First-principles data

According to HISS, H interstitial (H_i) near the interface, nitrided SiO2 on 4H-SiC polar faces (in amorphous SiO2, 3.5 Å from interface 1 (nitrided SiO2 on Si-face 4H-SiC(0001)), bonded to 1 C for q = +1 and 1 Si for q = -1) (remark: one site in one model; shallow levels aren't counted; its depth differs with its charge) has an equilibrium defect charge at EF − EV = 0, referenced to the 4H-SiC valence band of 1 e and an equilibrium defect charge with EF aligned to the bottom of the conduction band of 4H-SiC of -1 e.